First-principles data

clean (001)-oriented monoclinic HfO$_{2}$ surface, surface Hf atom (bonded to 4 O, and to Cl of the adsorbate; 0.8 Å below the adsorbate-free surface's top heavy atom) beside intact adsorbed AlMe2Cl, θ = 0.95 nm⁻² / r²SCAN+rVV10 (remark: the surface is metastable, as it has a lower form; a bond of the surface opens) / shortest Hf–O bond: 1.90 Å / largest bonded Hf–O distance: 2.15 Å / bond length between surface Hf and adsorbate Cl: 2.46 Å
acetylacetonate ligand loss from AlH$_{2}$(acac)* on Al-terminated NiAl(100), leaving AlH$_{2}$* and acac* on the surface, acac: acetylacetonate / optB88-vdW//rev-vdW-DF2 (remark: the same calculation in rev-vdW-DF2 missed its lab check) / energy of the activated complex relative to the reactant in the gas phase: -2.86 eV
alpha-Al$_{2}$O$_{3}$ (No. 167), interstitial H neighboring substitutional C on the Al site (H$_{\mathrm{i}}$–C$_{\mathrm{Al}}$), most favourable atomic arrangement for each defect charge / HSE06 (remark: depends on the cell's size; not checked against measurements) / CTL (+2/0) referenced to the valence band edge, cell volume changed hydrostatically by -1.5%: 3.356 eV / CTL (+2/0) referenced to the valence band edge, cell volume changed hydrostatically by +1.5%: 3.490 eV / (+2/0) charge transition level above the VBM at -2% biaxial strain in the (001) plane: 3.223 eV / (+2/0) charge transition level above the VBM at +2% biaxial strain in the (001) plane: 3.405 eV / (+2/0) charge transition level above the VBM at -1% strain under uniaxial stress along [100], most favorable defect orientation: 3.392 eV / (+2/0) charge transition level above the VBM at +1% strain under uniaxial stress along [100], most favorable defect orientation: 3.425 eV
monoclinic ZrO$_{2}$, interstitial H neighboring substitutional Nb on the Zr site (H$_{\mathrm{i}}$–Nb$_{\mathrm{Zr}}$), most favourable atomic arrangement for each defect charge / r2SCAN (remark: not checked against measurements) / minimum principal component of the elastic dipole tensor for q = 0 (positive = expansive): -4.8 eV / median of the three elastic dipole tensor eigenvalues for the defect with charge 0 (positive when the crystal tends to expand): -1.9 eV / P$_{1}$ in the 0 charge state (elastic dipole principal values ordered P$_{1}$ ≥ P$_{2}$ ≥ P$_{3}$, positive for dilatation of the crystal): -0.7 eV
CH3 adsorbed on Ru/Si-terminated CsCl-type RuSi(110) precovered with 16.5 Ru per nm², cell cross-section 0.97 nm^2 / rev-vdW-DF2 (remark: this method missed its lab check on clean surfaces; the program warned about an electronic state) / chemisorption or physisorption energy (negative if bound): -2.78 eV / adsorption energy difference from the bare surface (positive if weaker): -0.94 eV
amorphous multicomponent oxide with In, Ga and Zn cations in a mole ratio of 1:2:1, Zn atom (bonded to 3 O; to 4 O without the defect; 2.33 Å from the defect) at an O vacancy (charge +2; the missing O was bonded to 2 Ga and 1 Zn; nearest metals Ga at 1.9 Å, Zn at 2.3 Å, Ga at 2.6 Å, Zn at 3.2 Å and Zn at 3.2 Å) / HSE06 on r²SCAN geometries (remark: such values missed their lab check; a learned potential made the glass) / QCC C_Q for Zn-67: 52.3 MHz
As-vacancy defect near the interface of pseudomorphically strained In$_{0.5}$Al$_{0.5}$As on In$_{0.5}$Ga$_{0.5}$As(001), 5.1 Å deep in In$_{0.5}$Al$_{0.5}$As from interface 1, site coordinated by 2 Al and 2 In / HSE06 (remark: one site in one model; one charge is only metastable; the defect moves or rebonds away from this site; includes a wider rearrangement of the stack; not converged with the cell's size; this method missed its lab check) / E$_{T}$,vert(-2→-3) − E$_{V}$(In$_{0.5}$Ga$_{0.5}$As): 1.40 eV / relaxation energy after the vertical transition from charge -2 to -3: 0.29 eV / E$_{T}$,vert(-3→-2) − E$_{V}$(In$_{0.5}$Ga$_{0.5}$As): 0.84 eV / relaxation energy after the vertical transition from charge -3 to -2: 0.26 eV / ΔQ (-2/-3): 6.1 amu^½ Å
N on Ge's site with added H near the interface of pseudomorphic Si0.5Ge0.5 on Si(001), at a depth of 3.1 Å in the Si$_{0.5}$Ge$_{0.5}$ from interface 1 / HISS (remark: one site in one model; the passivant doesn't stay bonded at the defect; not checked against measurements) / binding energy with respect to atomic H (positive = exothermic binding), q = 0 → 0: 2.72 eV / energy gain upon attaching an isolated hydrogen atom with the electron chemical potential at the VBM of Si$_{0.5}$Ge$_{0.5}$: 2.67 eV / H removal energy referenced to the free atom at E$_{F}$ = (E$_{c}$ + E$_{v}$)/2 of Si$_{0.5}$Ge$_{0.5}$ (positive if bound): 2.72 eV
amorphous In-Ga oxide (In:Ga = 2:1), In atom (bonded to 6 O at 2.10 to 2.31 Å), defect-free, quenched sample 8 / HSE06 on r²SCAN geometries (remark: such values missed their lab check, which had only other elements; a learned potential made the glass) / ¹¹⁵In quadrupolar coupling constant C_Q: -161 MHz
amorphous In-Ga-Zn oxide (In:Ga:Zn = 3:1:1), Ga atom (with a share of the trapped electrons; neighbours O at 1.86, 1.90 and 1.91 Å; nearest metal In at 2.70 Å; 1.71 Å from the defect) at an O vacancy with one H 2.9 Å away (charge -1; as H on metal; the missing O was bonded to 2 In, 1 Ga and 1 Zn; the metals nearest to the vacant site are In at 1.4 Å, Ga at 1.7 Å, In at 2.5 Å, Zn at 2.5 Å and In at 3.6 Å) / LAK ΔSCF on r²SCAN geometries (remark: not checked against measurements; a learned potential made the glass; metals trap two of the electrons, and in HSE06 such forms are almost never as stable as charge +1; without the cell's charged background, about 0.2 eV higher per unit of positive charge) / Ga 2p core-level binding energy shift relative to the Ga average in the defect-free film: -0.59 eV
fluorosilicate glass (SiOF) with 7% F (modelled as Si36F8O68), reaction Si-O + H2S → Si-SH + H-O of one molecule with one Si-O bond, at one 1.59 Å bond picked as typical, with the attacked Si bonded to 1 F and 3 O, and the leaving O to 2 Si at an angle of 153° to the bond / rev-vdW-DF2 on r²SCAN+rVV10 geometries (remark: not checked against measurements; the glass is a bond-switching model) / reactant complex energy with respect to the isolated molecule and the empty glass: -0.25 eV
structurally distorted (100)-oriented cubic TaN with a bare surface, N atom (bonded to H, C and Si, and to Ta of the surface; one of 2 alike) of intact adsorbed SiH2(NHtBu)2, θ = 0.65 nm⁻² / r²SCAN on r²SCAN+rVV10 geometries (remark: the thin slab distorts; the surface is metastable, as it has a lower form; the hole is probably overscreened in this small cell) / Bader charge on N in the core-hole state, including the charge of the hole: -1.37 e / Bader electrons gained by the adsorbate upon core-hole creation (overestimates the charge transfer): 0.50
the reaction Rh(acac)(cod)* → Rh(CH3C(O)CHC(CH2)O)(cod)* + H* on Rh(211) precovered with 7.3 CO per nm², 1.78 nm² cell, acac: acetylacetonate, cod: 1,5-cyclooctadiene / harmonic transition-state theory on RPBE//rev-vdW-DF2 (remark: the barrier may be too high, as the path starts above the reactants' lowest state; may be too fast, as any rise to the separated fragments isn't counted) / decadic logarithm of the reactive sticking coefficient at 300 °C in the absence of blocking by the layer: -38.0
polar orthorhombic (Pca21) ZrO2 with Y on 9.38% of the cation sites and V on 9.38% of the cation sites, stress-free, one quasi-random Zr26Y3V3O64 cell, lowest unconstrained path found for polarization reversal in 32 formula units / r²SCAN+rVV10 (remark: the polar phase is strongly distorted) / volume per cation at the transition state: 34.41 Å3 / calculated energy gap (at the transition state): 2.4 eV
corundum-type Ga$_{2}$O$_{3}$, substitutional As on the O site (As$_{\mathrm{O}}$) / DD-RSH-CAM (remark: an unsure finite-size correction; the carriers may be the host's own; a charge may not be stable; the host's gap may be too wide; this method missed its lab check) / (+5/+7) level relative to the valence band maximum: 1.48 eV / (+5/+7) level's depth below the conduction band minimum: 4.42 eV
transformation of H$_{3}$PO$_{4}$ + Ti(OH)$_{3}$(NHTiF$_{3}$) into TiF$_{3}$(OP(O)(OH)$_{2}$) + Ti(OH)$_{3}$(NH$_{2}$) with H2O as the solvent, 1 M in pure H2O, no dissociation, no explicit solvent waters / LC-ωPBE-D3(BJ)/SMD//B3LYP-D4 (remark: checked against only a few measurements) / ΔG of reaction (25 °C): -84.4 kJ mol⁻¹
the reactant complex of the gas-phase ligand exchange PtF6 + SiH3N(CH3)2 → Pt(N(CH3)2)F5 + SiH3F, triplet / PW6B95-D3(BJ)//ωB97X-D3(BJ) (remark: not checked against measurements; strong spin-orbit coupling is left out) / enthalpy change from the free reactants at 298 K: -264.8 kJ mol⁻¹
ZnO, substitutional C on the O site (C$_{\mathrm{O}}$), total magnetic moment 0 μB for q = +6 and 1 μB for q = +5, metastable configuration at q = +6 / r2SCAN (remark: one charge is never the lowest (negative U); an unsure charge correction; one vibration describes it poorly; one charge would lose its carrier to a band; from an extrapolated curve; such barriers missed their lab check, and real ones can be far lower) / classical activation energy for electron capture at charge +6, from the CC diagram: 0.06 eV / Marcus electron-capture barrier, q = +6: 0.01 eV / classical hole capture barrier at charge +5 from the configuration coordinate diagram: 0.42 eV / Marcus barrier height for hole trapping at the defect with charge +5: 0.34 eV
an antiparallel bilayer of GaSe-type AlSe on GaSe midway between AbbA BaaB and AbbA CbbC stacking, sites lettered from the bottom, anions in capitals, strained to a common lattice / optB86b-vdW (remark: not checked against measurements; sensitive to the choice of valence shells) / relative stacking energy (reference: AbbA BaaB): 12.98 meV per unit cell / interlayer separation measured between the facing planes of atoms: 3.365 Å
an N dangling bond (backed by two Si) near the interface of Si3N4 on the polar faces of Al0.25Ga0.75N, 4.8 Å into the amorphous Si3N4 from interface 2, the N face, (000-1), of Al0.25Ga0.75N against Si3N4, total charge 0, reaction: N-H → bare N + H on a nearby anion / RPBE (remark: one path at one site in one model; not checked against measurements) / energy of the initial state relative to the neutral passivated site alone: 0.36 eV / energy of the transition state relative to the neutral passivated site alone: 0.45 eV / energy of the final state relative to the neutral passivated site alone: 0.20 eV
Ba$_{5}$Sn$_{4}$O$_{13}$ (No. 139) / HSE06 on r²SCAN+rVV10 geometries / calculated energy gap: 3.0 eV
fully OH- and H-capped AlN(10$\bar{1}$0), with one OH atop each uppermost Al and one H atop each uppermost N, etch step *NH + HF(g) → F (on 1 Al) + *NH-H (HF splitting its H-F bond), 0.93 nm^2 surface supercell / RPBE//r²SCAN+rVV10 (remark: not checked against measurements; the surface is metastable, as it has a lower form) / adsorption energy before reaction (negative if bound): -0.41 eV / ΔE from the separated reactants to the product: 1.49 eV
H-containing N_Si complex near the SiO$_{2}$/Si(001) interface (model no. 3), in the silicon, 7.3 Å away from interface 1 / r2SCAN (remark: one site in one model; the passivant doesn't stay bonded at the defect; not checked against measurements) / binding energy with respect to atomic H (positive = exothermic binding), q = 0 → 0: 2.95 eV / energy required to remove H as a free atom with E$_{F}$ at the top of the Si valence band: 2.93 eV / binding energy referenced to a single H atom in vacuum (Fermi level midway between the Si VBM and CBM, positive for exothermic binding): 2.95 eV / BE relative to gas-phase atomic H (E$_{C}$ − E$_{F}$ = 0 in Si, positive = favorable binding): 2.82 eV
amorphous multicomponent oxide with In, Ga and Zn cations in a mole ratio of 1:3:6, O atom (bonded to 3 Zn; 3.21 Å from the defect) at an O vacancy holding two H (charge 0; as two H on metals; the missing O was bonded to 2 Ga and 1 Zn; nearest metals Ga at 1.8 Å, Ga at 1.9 Å, Zn at 2.5 Å, Ga at 2.6 Å and Zn at 3.2 Å) / r2SCAN (remark: not checked against measurements; a learned potential made the glass; with the core hole its sign may differ) / O 1s BE shift (initial state only) vs. mean O BE of the defect-free film: -0.67 eV / O 1s BE shift (initial state only, same atom, defective minus pristine): -0.02 eV
Cl-terminated Si$_{0.5}$Ge$_{0.5}$(100)-(2×1) (one Cl per dimer atom) after adsorption of 13.1 O atoms/nm², 1.23 nm^2 surface supercell / r²SCAN+rVV10 (remark: a rebuilt layer, which a real surface needn't reach; one random arrangement of the alloy) / average pre-modification Si–Ge bond distance over the unbroken backbonds of lifted surface Si coordinated to 3 added O: 2.401 Å / mean d(Si–Ge) of intact back bonds after modification (lifted surface Si bearing 3 added O): 2.379 Å
c-In$_{2}$O$_{3}$, substitutional Sn on the In site neighboring substitutional C on the O site (Sn$_{\mathrm{In}}$–C$_{\mathrm{O}}$), charge 0, spin 1/2, on the In site with 6 O at a mean 2.18 Å, about C1 symmetry, nucleus: O with 1 Sn at 2.16 Å and 3 In at 2.16 to 2.29 Å, 2.88 Å from the atom with the most spin / HSE06 / smallest-magnitude principal value of the ¹⁷O hyperfine tensor: -17.8 MHz / ¹⁷O HFC principal value A$_{ii}$ (second largest in magnitude): -18.6 MHz / ¹⁷O A-tensor eigenvalue of largest magnitude: -45.2 MHz / core contribution to the ¹⁷O Fermi contact term: 6.92 MHz
SiH3 adsorbed on Si-terminated NiSi2(111) precovered with 15.6 Ni per nm², 1.15 nm² cell / optB88-vdW//rev-vdW-DF2 (remark: the same calculation in rev-vdW-DF2 missed its lab check on clean surfaces) / formation energy w.r.t. SiH$_{4}$(g) + H$_{2}$(g): -1.47 eV / adsorption energy difference from the bare surface (positive if weaker): -0.80 eV
a-SiO$_{2}$ (4.1 OH/nm²), band of the Hf-N stretch of N bonded to two C and Hf (mixed with the N-C stretch of CH2 bonded to C and N; the 2nd highest in wavenumber of 3 such; one mode per cell) at the reacting site after the step O-H* + Hf(NEtMe)4 → O-Hf(NEtMe)3* + HNEtMe, supercell cross-section 1.5 nm² / rev-vdW-DF2 (remark: such values missed their lab check in r2SCAN+rVV10; one small patch, and a learned potential made the glass; the product may have lower forms) / harm. freq.: 517 cm^-1
step SiI$_{2}$CH$_{3}$* → CH$_{3}$* + SiI$_{2}$* on the (131) surface of C54-TiSi$_{2}$ (a < b < c) with Si/Ti termination / harmonic transition-state theory on r²SCAN+rVV10//rev-vdW-DF2 (remark: the same calculation in rev-vdW-DF2 missed its lab check on barriers; only an estimate, as no saddle converged) / log10 k$_{f}$(200 °C) in s⁻¹: -2.3 / log10 k$_{f}$(300 °C) in s⁻¹: 0.4 / log10 k$_{f}$(400 °C) in s⁻¹: 2.3 / base-10 logarithm of the per-site reverse rate constant in s⁻¹ at 300 °C and unit coverages: 6.9
Fe (No. 229), tensile loading in the [110] direction, uniaxial stress state / r2SCAN (remark: functionals differ widely for this metal; past the first instability in PBEsol) / true stress in tension at 30% strain: 36.2 GPa / true stress in tension at 32.5% strain: 36.4 GPa / true stress in tension at 35% strain: 36.2 GPa / true stress in tension at 37.5% strain: 35.6 GPa
aqueous-phase scission of the Si-O linkage by HF in the Si(CH$_{3}$)(OH)$_{2}$-OSiH$_{3}$ cluster representing a low-κ SiCOH dielectric, +1 explicit H2O, [etchant] = 1 M, associative route / ωB97M-V/SMD//B3LYP-D4 (remark: this method missed its lab check) / ΔG of the reactant complex vs. separated reactants (25 °C): 20.2 kJ mol⁻¹ / G$_{rel}$ of the 1st TS (Si–F formation with 2-fold H transfer, 25 °C, separated reactants as reference): 86.2 kJ mol⁻¹ / ΔG(separated reactants → intermediate adduct) at 25 °C: 56.9 kJ mol⁻¹ / ΔG$_{TS2}$ (Si-O breaking + 2 H transfers, T = 25 °C, relative to the free reactants): 79.2 kJ mol⁻¹ / G(product complex) − G(separated reactants) at 25 °C: 4.8 kJ mol⁻¹
H$_{2}$ adsorbed on fluorinated bixbyite Y$_{2}$O$_{3}$(111) with 3.1 bridging F per nm², 0.52 intact molecules per nm² / r²SCAN+rVV10 / net QTAIM charge of the adsorbate: 0.00 e / adsorption-induced change in vacuum level, ΔE$_{vac}$: -0.02 eV